Within r²SCAN, LaFe2Ge2 (I4/mmm) is found to have a net moment of 1.09 μB per atom.